First-principles data

When the Sc_{Pt}⁰ defect in AuPt2Sc3 in #123 (calculated in a cell of 24 atoms) is calculated with AM05 (remark: doubtful: the average over energy may be far from the value at the Fermi level itself, and can even change the other way), the density of electronic states g(E) within roughly 0.4 eV on either side of the Fermi level is 0.771 states/eV per atom.
We ran rMS-RPBEl on the (100) CuRhMg4 surface in #97 (9.5-Å-thick slab) and found that its work function is 3.30 eV.
When PdLi2I6 in #162 is calculated with rVV10, the cell volume per atom is 32.3 Å^3/atom.
When Ag substituting for Cu in Cu2InGaS4 in I-42m (1 in 8) is calculated with r2SCAN meta-GGA, the theoretical largest Eg near the Fermi energy is 0.580 eV and the theoretical HOMO-LUMO gap is 0.580 eV.
When the S_{O} defect (site 1 of 2) in Mn3NaO6 in #12 (1 out of 18) is calculated with revPBE0 (remark: doubtful: the result may have an error that comes from the set-up or the analysis), the theoretical largest Eg near the Fermi energy is 1.206 eV.
When the La_{Sr} defect in AgAuSr in #62 (1 out of 8) is calculated with DFT (PBEsol), the substitutional energy is -0.05 eV.
When the V_{Cu}⁰ defect (site 1 of 4) in Al4Cu4Mo3 in #8 (vs. pure elements, 33 atoms/cell) is calculated with HSE06 hybrid DFT (remark: doubtful: it includes the strain energy of another functional's geometry), the formation enthalpy is 1.61 eV.
We ran DFT (PBEsol) on potassium hexabromoiridate(IV) in #12 and found that its lowest zone-center optical phonon frequency (negative if imaginary) is 10.87 1/cm.
When ZnCaSrN2 in #107 is calculated with DFT-LDA (remark: doubtful), the directional harmonic mean hole mass ⟨1/mh*⟩⁻¹ is 0.714 mₑ.
When H substituting for O (site 1 of 3) in Mg5ZnO6 in R32 (1 in 24) is calculated with DFT-LDA (remark: doubtful: it includes the strain energy of another functional's geometry), the substitutional energy is 6.70 eV.
We ran DFT (PBEsol) on GaIn3Ba2O8 in #166 (remark: doubtful) and found that its directional harmonic mean hole mass ⟨1/mh*⟩⁻¹ is 2.534 mₑ.
We ran optB86b-vdW on AlCo2MnSc2 in #12 (remark: doubtful: it includes the strain energy of another functional's geometry) and found that its ΔE_mix vs. R-3m Sc2Mn3Al and R-3m Sc2Co3Al is 2.028 meV per atom.